Calculated properties

## Heusler ErPd₂Sn
r2SCAN results
calculated density: 11.00 g cm⁻³
energy above the convex hull of competing phases: -27 meV/atom
density of states at the Fermi energy: 0.44 per eV per atom